DFT results

1. phosphonium bromide (PH<sub>4</sub>Br) [P4/nmm]: r2SCAN+rVV10 ΔE<sub>f</sub> -0.23 eV/atom; vs experiment: formation enthalpy = -127.6 kJ/mol (298 K)